First-principles data

hexagonal ordered In0.5Ga0.5S in P63mc, #186, in the InGaSe2 lattice / GW (G0W0 from PBE) / calculated band gap Eg 1.23 eV
ZrTiSi4 in C2/m, -1% biaxial strain in the (010) plane / LDA / calculated band gap Eg 0.00 eV
cubic PbZrO3 / LDA / calculated band gap Eg 2.37 eV
Be4La2YScO10 in P1, -1% uniaxial strain along [001] / revPBE / calculated band gap Eg 4.27 eV
tetragonal CaPbTi2O6 in P4mm, #99, uniaxial [110] strain of +1.5% / HSE06 / calculated band gap Eg 3.04 eV
rutile (TiO2) / GW (G0W0 from PBE) / calculated band gap Eg 3.14 eV [observed: band gap = 3.0 eV (rutile, bulk)]
hexagonal CdBi2 in P6/mmm, #191, in the TlBi2 lattice / PBE+SOC / calculated band gap Eg 0.00 eV
rhombohedral Ag2TaNbO6 in R3, #146, under biaxial strain of +2% in the (0001) plane / HSE06@PBE / calculated band gap Eg 3.79 eV